Computed values

Calculations on Sc2Te3 [P21/m] with r2SCAN+rVV10 and r2SCAN yield a frequency of the most intense IR-active phonon of 188 cm^-1, an intensity of the strongest IR band of 731 km/mol, a total IR intensity of 2306 km/mol and a max. polar LO freq. of 273 cm^-1.
Calculations on Cr2BaRb2O8 [R-3m] with r2SCAN yield a frequency of the most intense IR-active phonon of 909 cm^-1, an intensity of the strongest IR band of 3333 km/mol, a total IR intensity of 5315 km/mol and a max. polar LO freq. of 984 cm^-1.